{"formula": "Ca₂Mg₃Ag₂", "sg": "#12", "xc": "r2SCAN", "remark": "metallic, and in good metals electrons carry most of the heat", "bulk over shear modulus": 1.96, "longitudinal sound speed [km/s]": 4.39, "transverse sound speed [km/s]": 2.42, "mean sound speed [km/s]": 2.70, "Debye temperature [K]": 276, "minimum lattice thermal conductivity [W/(m K)]": 0.61}
{"formula": "Zn₂SiO₄ phase III", "xc": "r2SCAN shifted to the HSE06 gap", "refractive index at 589 nm (along a)": 1.69, "refractive index at 589 nm (along b)": 1.71, "refractive index at 589 nm (along c)": 1.70, "lab value": "Zn2SiO4 (willemite, R-3): refractive index 1.691 (single crystal, at 589 nm, in the basal plane, approximate), refractive index 1.723 (at 589 nm, along c)"}
{"formula": "Ba₂InGa₃", "sg": "#8", "xc": "r2SCAN", "shear modulus [GPa]": 27.6, "Young's modulus [GPa]": 66.2, "Poisson ratio": 0.20, "density [g/cm³]": 6.01, "hydrostatic bulk modulus [GPa]": 36.2, "universal anisotropy index": 0.61}
{"formula": "PtInS", "sg": "#31", "xc": "r2SCAN", "mean Bader basin volume (Pt) [Å³]": 21.1, "mean Bader basin volume (In) [Å³]": 18.9, "mean Bader basin volume (S) [Å³]": 20.2}